First-principles data

PBEsol ΔSCF on r2SCAN+rVV10 geometries gives a surface Al atom (bonded to 5 O, and to O of the adsorbate; 2.0 Å below the adsorbate-free surface's top heavy atom) beside intact adsorbed butanal on OH-terminated amorphous Al₂O₃ (7.2 OH nm⁻²) (coverage 0.90 per nm²) (remark: one small patch, and a learned potential made the glass; the surface is metastable, as it has a lower form; its calibration, in a metal, may not carry over) an Al 2p3/2 core-electron binding energy (CEBE) from the adsorbate-free substrate's vacuum level on a scale anchored to one measured line of 79.54 eV.